Computed values

Formula & Symmetry & Functional & Result & experiment \\
\hline
orthorhombic Mg2SiO4 & Cmc21 & HSE06 & calculated min. direct gap 6.75 eV & Mg2SiO4 (forsterite, olivine, Pnma): band gap = 8.8 eV (approximate) \\
HfZrCo4Si2 & P4/mmm & r2SCAN & average volume per atom 13.1 A^3/atom & - \\
monoclinic Cs4SnGe6Si2 & Cm & r2SCANh & net magnetization 0.00 μB/atom & - \\
BaTe & Cmcm & r2SCAN+rVV10 & E_f -2.01 eV atom⁻¹ & BaTe (NaCl type (B1), Fm-3m): formation enthalpy = -266 kJ/mol (298 K) \\